Calculated properties

LAK on r2SCAN geometries run on amorphous Ga2O3 (a-Ga2O3), Ga atom (bonded to 5 O; to 6 O without the defect; 2.92 Å from the defect) at interstitial H (charge -1; as a hydroxyl; nearest metals Ga at 2.3 Å, Ga at 2.3 Å, Ga at 2.4 Å, Ga at 2.5 Å and Ga at 2.9 Å) (remark: such values missed their lab check; a learned potential made the glass; metals trap two of the electrons; includes a lasting rearrangement of the glass) finished: ⁷¹Ga quadrupole coupling constant (C_Q) = -6.6 MHz
r²SCAN run on a-In–Ga–Zn–O with cation ratio In:Ga:Zn = 1:1:2, O atom (neighbours Ga at 1.83 Å (which has 4 O), Ga at 1.85 Å (4 O), Zn at 2.14 Å (4 O); 3.19 Å from the defect) at an O vacancy (charge 0; the missing O was bonded to 1 In and 2 Zn; nearest metals Zn at 1.9 Å, Zn at 2.0 Å, Ga at 2.7 Å, In at 2.7 Å and Zn at 3.5 Å) (remark: such values missed their lab check; a learned potential made the glass) finished: ¹⁷O quadrupole coupling constant (C_Q) = 5.44 MHz, EFG asymmetry parameter η = 0.46